Calculated properties

* amorphous SiO2 with 4.1×10¹⁴ OH/cm², tetrakis(dimethylamido)hafnium adsorbed on a full inhibitor layer of (3-aminopropyl)triethoxysilane (bound by APTES + H* → SiC7H18NO2* + C2H6O; 1.4 per nm²), supercell area of 1.45 nm²: optB88-vdW//r²SCAN+rVV10 (remark: not checked against measurements; one patch of a glass that a learned potential made; the slab has a lower form) adsorption energy for molecular (undissociated) adsorption, negative if favorable -0.97 eV
* clean TiN(100), C atom (bonded to O and Co) of intact adsorbed CoCp(CO)2, surface concentration Γ = 0.86 nm⁻²: PBEsol ΔSCF on r²SCAN+rVV10 geometries (remark: not checked against measurements; partly dissociated, with a bond stretched by over 18%) vacuum-referenced C 1s binding-energy shift ΔE_b (adsorbate-free work function φ added) from C attached to O and Co in gaseous (η⁵-C₅H₅)Co(CO)₂ -3.83 eV
* amorphous In-Ga-Zn oxide (In:Ga:Zn = 1:1:2), Ga atom (neighbours O at 1.80, 1.84 and 1.86 Å; H at 1.60 Å; nearest metal In at 2.83 Å; 1.6 Å from the defect) at an O vacancy holding one H (charge +1; as H on metal; the missing O was bonded to 2 Ga and 1 Zn; nearest metals Ga at 1.7 Å, Ga at 1.9 Å, Zn at 2.0 Å, In at 3.2 Å and Zn at 3.4 Å): HSE06 on r²SCAN geometries (remark: such values missed their lab check; a learned potential made the glass) nuclear quadrupole coupling constant C_Q of ⁷¹Ga 14.5 MHz, asymmetry η_Q of the quadrupole coupling tensor 0.38
* the Σ65 (970)[001] symmetric tilt grain boundary in bcc W: r2SCAN meta-GGA (remark: not checked against measurements) work of separation of the interface 5.52 J m-2
* Si(110):H, one H on each top Si atom, after substituting Br for 4.8 H per nm², reaction H(surface) + HBr(g) → Br(surface) + H2(g), cell area 1.25 nm²: HSE06//r²SCAN+rVV10 (remark: r2SCAN+rVV10 missed its lab check on metals) coverage-averaged reaction energy, 0 → this coverage -0.59 eV, mean reaction energy between 2.4 nm⁻² and this coverage -0.53 eV
* antipolar Pbca HfO2 (010) slab in vacuum (6 cation layers), planes indexed in a 10.0 Å × 5.2 Å × 5.0 Å cell, no surface passivation, after in-plane cell relaxation, using pre-relaxation areas: r²SCAN+rVV10 (remark: not checked against measurements) avg. cation Bader charge, cation layer no. 1 from surface, avg. of both faces 2.58 e, avg. cation Bader charge, cation layer no. 2 from surface, avg. of both faces 2.66 e, avg. cation Bader charge, cation layer no. 3 from surface, avg. of both faces 2.67 e
* solution-phase equilibrium CH2N5⁻ + [Ga(CH3N5)(OH)(H2O)4]²⁺ ⇌ [Ga(CH3N5)2(OH)2(H2O)2]⁺ + H2O (solvent: water), ligand, in any protonation state: 5-aminotetrazolate: PBE0-D3(BJ)/SMD//B3LYP-D4 with 12 explicit outer waters (remark: the same calculation in ωB97M-V/SMD missed its lab check; the method's mean absolute error on like measurements is 2.2 log units; a structure keeps a stray imaginary mode) log K for binding at 25 °C 1.7
* wet-chemical oxidation of the silicon–germanium bond in SiHF2–GeH3 (SiGe cluster model) by aqueous peracetic acid, multistep oxidation in 1 M etchant with 3 extra explicit solvent waters: ωB97M-V/SMD//B3LYP-D4 (remark: this method missed its lab check) ΔG of the reactant complex vs. separated reactants (25 °C) 23.1 kJ mol⁻¹, G_rel of the Si–O bond-forming, H-transfer transition state TS1 (25 °C, zero at separated reactants) 31.4 kJ mol⁻¹, relative Gibbs energy of the intermediate adduct (25 °C, separated reactants taken as zero) 29.1 kJ mol⁻¹, ΔG(TS2) vs. separated reactants (Ge–O forming, Si–Ge and O–O breaking, H transfer, 25 °C) 48.9 kJ mol⁻¹, Gibbs free energy of the product complex relative to the separated reactants at 25 °C -458.9 kJ mol⁻¹
* gas-phase reaction SiBr2I2 → SiBrI2 + Br: ωB97M-V//PBE0-D3(BJ) in PySCF (remark: not checked against measurements) reaction enthalpy Δ_rH at T = 298 K 352.3 kJ mol⁻¹
* hexagonal close-packed Ru, diffusion of ruthenium-site zirconium via ruthenium vacancies, path: the lowest for long-range travel: r2SCAN meta-GGA (remark: a rival form or path lies close; the same calculation in PBEsol missed its lab check) lowest principal value of the migration dipole tensor, P_saddle − ⟨P_ground⟩ with the ground state averaged over its orientations (positive when it dilates the lattice) 0.6 eV, middle principal value of the elastic dipole difference between the transition state and the orientational average of the ground state, positive for expansion 7.0 eV, largest eigenvalue of ΔP_ij = P_ij(saddle) − ⟨P_ij(ground state)⟩ averaged over orientations (positive for lattice expansion) 11.6 eV
* gas-phase reaction Ti(NMe2)(OH)3 → Ti(NMe2)(OH)2 + OH: a collision-limit estimate on PBE0-D3(BJ) (remark: not checked against measurements) maximum possible log10 k∞ at 200 °C, k∞ in s⁻¹ -30.1, maximum possible log10 k∞ at 300 °C, k∞ in s⁻¹ -21.8, maximum possible log10 k∞ at 400 °C, k∞ in s⁻¹ -16.0
* amorphous InGaZnO4 (cooled at 270 K/ps), O atom (bonded to 2 In, 1 Ga and 1 Zn; 3.76 Å from the defect) at an O vacancy holding two H (charge +2; as one H on metal and a hydroxyl; the missing O was bonded to 2 Ga and 1 Zn; nearest metals Ga at 1.8 Å, Zn at 1.9 Å, Ga at 2.4 Å, In at 2.8 Å and Zn at 3.6 Å): r2SCAN meta-GGA (remark: not checked against measurements; a learned potential made the glass; includes a lasting rearrangement of the glass; without the cell's charged background, about 0.2 eV higher per unit of positive charge; with the core hole its sign may differ) O 1s XPS binding energy shift (initial-state approximation) referenced to the mean of all O sites in the defect-free film 0.63 eV, O 1s binding energy shift in the initial-state approximation, relative to the same atom without the defect 0.07 eV
* gas-phase reaction Sn(NMe2) → Sn + NMe2: CCSD(T)//PBE0-D3(BJ) (remark: not checked against measurements; spin-orbit coupling is treated only roughly) reaction enthalpy for bond cleavage at 298 K 235.9 kJ mol⁻¹
* gaseous ZrCl3(NC4H8)⁺, doublet, cation of: trichloro(pyrrolidino)zirconium: ωB97X-D3(BJ) Hirshfeld charge on Zr 0.75 e, partial charge per Cl atom (Hirshfeld) -0.09 e, Hirshfeld charge on the pyrrolidino ligand 0.53 e, Zr Hirshfeld spin population 0.04, Hirshfeld atomic spin population of each Cl 0.02, Hirshfeld spin population on the pyrrolidino ligand 0.94
* otherwise clean silicon (001) surface with 2×1 periodicity and a single phosphorus atom immediately below the reaction site, reaction SiH3* → SiH2* + H* (decomposition of an adsorbed fragment; the group's H moves to a surface Si atom that is three or more bonds from its site, and its Si atom bonds to a surface Si atom that is two bonds from its site) at the two atoms of one dimer (Si-SiH3 and Si-H), surface supercell of 2.36 nm²: r²SCAN+rVV10 (remark: a bare dimer is flat rather than buckled in some state) ZPE correction to the reaction energy 0.02 eV
* Mo(110) with 8.0 F per nm² on its terrace, etch step *MoOF + *F → MoOF2(g) (the Mo is an adatom, and takes F from the terrace), 1.12 nm² cell: r²SCAN+rVV10 (remark: not checked against measurements) reaction energy to the most stable adsorbed product state found 0.47 eV